Computed values

compound; case; method; remark; initial-state O 1s binding energy relative to the average for oxygen in the defect-free film [eV]; change in the atom's initial-state O 1s binding energy on introducing the defect [eV]
In-Ga-Zn oxide (amorphous, 1:1:2 metal atomic ratio); "O atom (bonded to 2 In and 2 Zn; 2.34 Å from the defect) at an O vacancy holding two H (charge 0; as two H on metals; the missing O was bonded to 3 In and 1 Zn; nearest metals In at 2.1 Å, Zn at 2.3 Å, In at 2.5 Å, In at 2.6 Å and Zn at 3.4 Å)"; r2SCAN; "not checked against measurements; a learned potential made the glass; includes a lasting rearrangement of the glass; with the core hole its sign may differ"; -0.18; -0.17
In-Ga-Zn oxide (amorphous, 5:1:6 metal atomic ratio); "O atom (bonded to 2 In and 2 Zn; 2.68 Å from the defect) at interstitial H (charge -1; as H on metal; nearest metals In at 2.1 Å, In at 2.2 Å, In at 2.2 Å, In at 2.9 Å and Zn at 2.9 Å)"; r2SCAN; "not checked against measurements; a learned potential made the glass; usually not the lowest form at this charge; without the cell's charged background, about 0.2 eV higher per unit of positive charge; with the core hole its sign may differ"; -0.23; -0.07
InGaZnO₄ quenched into the amorphous state at 3 K ps⁻¹; "O atom (bonded to 1 Ga and 3 Zn; 3.51 Å from the defect) at an O vacancy (charge +2; the missing O was bonded to 1 In, 1 Ga and 1 Zn; nearest metals Zn at 2.2 Å, Ga at 2.5 Å, In at 2.7 Å, Ga at 3.2 Å and In at 3.4 Å)"; r2SCAN; "not checked against measurements; a learned potential made the glass; without the cell's charged background, about 0.2 eV higher per unit of positive charge; with the core hole its sign may differ"; 0.25; 0.23
amorphous In-Ga mixed oxide with a molar In-to-Ga ratio of 1:5; "O atom (bonded to 3 Ga; 2.90 Å from the defect) at interstitial H (charge -1; as H on metal; nearest metals Ga at 1.6 Å, Ga at 2.6 Å, Ga at 3.1 Å, Ga at 3.2 Å and Ga at 3.3 Å)"; r2SCAN; "not checked against measurements; a learned potential made the glass; usually not the lowest form at this charge; without the cell's charged background, about 0.2 eV higher per unit of positive charge; with the core hole its sign may differ"; -0.24; -0.08